DFT results

transition-state theory on r2SCAN+rVV10 gives the reaction [C2H5O]* + MoO2Cl2 → Cl* + [C2H5O]MoO2Cl at a full inhibitor layer of ethanol (bound by EtOH + OH* → C2H5O* + H2O; 5.4 per nm²), less one molecule per cell, on amorphous Al2O3 surface bearing 7.2 OH groups per nm² (at a gas pressure of 10 Pa, in a 1.11 nm² simulation cell) (remark: not checked against measurements; one patch of a glass that a learned potential made; the slab has a lower form; with estimated vibrations) a log10(net TOF / s⁻¹) at 250 °C, without competing reactions of 2.9, a log10(net TOF / s⁻¹) at 400 °C, without competing reactions of 2.1 and a log10(net TOF / s⁻¹) at 550 °C, without competing reactions of 1.5.
HSE06 predicts that tetragonal (P42/nmc) HfO2 with Y on 3.12% of the cation sites, Sc on 3.12% of the cation sites and compensating vacancies on 1.56% of the O sites (stress-free, one quasi-random Hf30YScO63 cell) (remark: the same calculation in r2SCAN+rVV10 missed its lab check; the tetragonal cell is distorted, and is tetragonal only on average) has an ε_r^S (static, mean) of 33.4, a smallest principal component of the clamped static dielectric tensor of 19.1, a median principal value of the static relative permittivity tensor, constant strain of 33.6 and a largest principal static ε_r at constant strain of 47.7.